First-principles data

Within DFT (LDA), a HfGe2(001) slab (#63) (5.6 Å thick layer) is found to have a specific surface energy of 1.64 J/m2.
an Au4Ag(10-11) slab (#166) (5.0 Å thick layer) was studied in DFT (PBEsol), where its specific surface energy equals 1.13 J/m2.
Within DFT (PBE), a γ-TeO2(001) slab (17.6 Å thick layer) is found to have a specific surface energy of 0.44 J/m2.
Within PET-OMAD-S (machine-learned potential), an Ag3Al(100) slab (#139) (8.0 Å thick layer) is found to have a specific surface energy of 1.22 J/m2.
Within DFT (PBE), the (100) surface of Ti2NbN3 (C2/m) (19.4 Å film) is found to have a specific surface energy of 1.18 J/m2.
Within r²SCAN+rVV10, a RuNiGe2(100) slab (#4) (4.8 Å thick layer) is found to have a specific surface energy of 1.74 J/m2.
a Li5TlIn(11-20) slab (#160) (4.6 Å thick layer) was studied in DFT (r2SCAN) (remark: doubtful: it includes the strain energy of another functional's geometry), where its specific surface energy equals 0.65 J/m2.
Experimentally, Al2O3 (R-3c) has a mean surface energy of 1 J/m² (from equilibrium with liquid nickel, sessile drop). The (0001) facet of corundum (Al2O3) (8.7 Å thick layer) was studied in DFT (PBEsol), where its specific surface energy equals 1.77 J/m2.
Within DFT (PBEsol), a RbBiO2(001) slab (#15) (5.0 Å thick layer) (remark: doubtful: it includes the strain energy of another functional's geometry) is found to have a specific surface energy of 0.34 J/m2.
Within PET-OMAD-S (machine-learned potential), a HfPtGe2(010) slab (#31) (11.7 Å thick layer) is found to have a specific surface energy of 1.33 J/m2.
Within DFT (r2SCAN), the (100) surface of AlCu (C2/m) (11.3 Å film) is found to have a specific surface energy of 1.40 J/m2.
a Hf2CN(010) slab (#59) (9.2 Å thick layer) was studied in SevenNet-0 (machine-learned potential), where its specific surface energy equals 1.38 J/m2.
Within SCAN, a MgC2(001) slab (#139) (11.2 Å thick layer) (remark: doubtful: it includes the strain energy of another functional's geometry) is found to have a specific surface energy of 1.13 J/m2.
Within WC, a NbS(11-20) slab (#187) (9.8 Å thick layer) (remark: doubtful: it includes the strain energy of another functional's geometry) is found to have a specific surface energy of 1.49 J/m2.
Within DFT (PBEsol), a PtAg3(111) slab (#221) (4.6 Å thick layer) is found to have a specific surface energy of 1.25 J/m2.
a Ni2Cu3(100) slab (#12) (10.8 Å thick layer) was studied in EAM (force field), where its specific surface energy equals 2.80 J/m2.
Within r²SCAN+rVV10, an alpha-NiS(11-20) slab (8.5 Å thick layer) (remark: doubtful: it includes the strain energy of another functional's geometry) is found to have a specific surface energy of 0.81 J/m2.
Within PET-OMAD-S+D3(BJ) (machine-learned potential), the (11-20) surface of Zn3SSeTe (P3m1) (4.1 Å film) is found to have a specific surface energy of 0.51 J/m2.
Within RPBE, a TiPtSi2(100) slab (#31) (4.0 Å thick layer) (remark: doubtful: it includes the strain energy of another functional's geometry) is found to have a specific surface energy of 1.02 J/m2.
Within PW91, a Sn3SeTe2(10-10) slab (#164) (15.1 Å thick layer) (remark: doubtful: it includes the strain energy of another functional's geometry) is found to have a specific surface energy of 0.26 J/m2.
Within PET-MAD-S 1.6 (machine-learned potential), a TaMoO4(001) slab (#14) (9.9 Å thick layer) (remark: doubtful: the cells may differ in a second way, such as a distortion that only some of them made, so their differences needn't come from the stated change) is found to have a specific surface energy of 1.19 J/m2.
The (11-20) surface of Al2NP (P3m1) (7.0 Å film) was studied in revPBE (remark: doubtful: it includes the strain energy of another functional's geometry), where its specific surface energy equals 0.25 J/m2.
Experimentally, Ni (Fm-3m) has a mean surface energy of 2.385 J/m² (high temperature, printed temperature unit doubtful). a fcc Ni(111) slab (6.0 Å thick layer) was studied in SevenNet-l3i5 (machine-learned potential), where its specific surface energy equals 1.93 J/m2.
a WMoN2(100) slab (#58) (9.8 Å thick layer) was studied in DFT (LDA), where its specific surface energy equals 2.51 J/m2.